Simulation summary

With r²SCAN, we obtain for WSr2O4 (I4/mmm) (+2% biaxial strain in the (100) plane) a density of states within about 0.2 eV of the Fermi level of 0.300 states/eV per atom, an energy relative to the unstrained cell of 7.446 meV/atom and a mean in-plane stress, positive in tension of 4.234 GPa.
Calculations on Sn2Ta2La (I4/mmm) (on the lattice of LaTa2Ge2) with r²SCAN yield a density of states within about 0.2 eV of the Fermi level of 0.297 states/eV per atom.
With r²SCAN, we obtain for Mg3Au2Zn (Cmmm) (-3% uniaxial strain along [010], other dimensions held) (remark: doubtful: the k-mesh, or the interpolation on it, may be too coarse) a density of states within about 0.2 eV of the Fermi level of 0.243 states/eV per atom.
With GGA-PBEsol, we obtain for MgMnNb6 (Pm-3) (on the lattice of Nb6MnAl) (remark: doubtful) a density of states within about 0.2 eV of the Fermi level of 0.640 states/eV per atom.
With r²SCAN, we obtain for PtPd5La2Si (Cm) (on the lattice of Y2Pd5PtSi) a density of states within about 0.2 eV of the Fermi level of 0.354 states/eV per atom.
Calculations on In3N2As (I-4m2) with DFT-LDA yield a density of states within about 0.2 eV of the Fermi level of 0.162 states/eV per atom, a shear modulus (Hill average) of 29.26 GPa, a Young's modulus (Hill average) of 79.98 GPa, an elastic constant C11 of 143.8 GPa, an elastic constant C12 of 77.67 GPa and an elastic constant C13 of 88.10 GPa.
With r²SCAN-L, we obtain for ReVSe4 (Cm) (at 6 GPa) a density of states within about 0.2 eV of the Fermi level of 0.362 states/eV per atom.
With GGA-PBEsol, we obtain for CoMnSi (P-62m) a density of states within about 0.2 eV of the Fermi level of 0.750 states/eV per atom, a spin polarisation near the Fermi level of -15.06 % and a largest spin moment on one atom of 2.719 μB. Experimentally, CoMnSi (TiNiSi type, Pnma) has an ordered moment of 3 μB (for Mn, approximate).